First-principles data

PBEsol run on Sc₂SiSe (#63), (110) surface, 7.6 Å slab finished: surface formation energy = 1.61 J m-2